Computed values

ZrMoS₂Te₂ (P3m1), neutral V_S (next to 3 Zr), 24-atom cell | r2SCAN | density of states within about 0.4 eV of the Fermi level: 0.342 states/eV per atom